First-principles data

W₄SeS₂Te₅ (Cm, #8) / r2SCAN+rVV10 / average distance between Se and its 3 nearest neighbours: 2.549 Å / average distance between S and its 3 nearest neighbours: 2.423 Å
Ga₂In₆Te₃Se₃S₂ (Cm, #8) / rev-vdW-DF2 / average distance between Se and its 3 nearest neighbours: 2.624 Å / average distance between Te and its 3 nearest neighbours: 2.784 Å
Hf₂ZrSeS₅ (Cm, #8) / r2SCAN+D3(BJ) / average distance between Se and its 3 nearest neighbours: 2.670 Å / average distance between S and its 3 nearest neighbours: 2.544 Å
HfZrVTe2Se4 (P1) / r2SCAN+D3(BJ) / average distance between Se and its 3 nearest neighbours: 2.626 Å
In3GaTe2Se2 (Pm) / r2SCAN+D3(BJ) / average distance between Se and its 3 nearest neighbours: 2.622 Å / average distance between Te and its 3 nearest neighbours: 2.787 Å
Al₂Se₂S₃ (C2/m, #12) / r2SCAN+D3(BJ) / average distance between Se and its 3 nearest neighbours: 2.484 Å
Ga2Se3S2 (Cm) / HSE06 / average distance between Se and its 3 nearest neighbours: 2.500 Å / average distance between S and its 3 nearest neighbours: 2.436 Å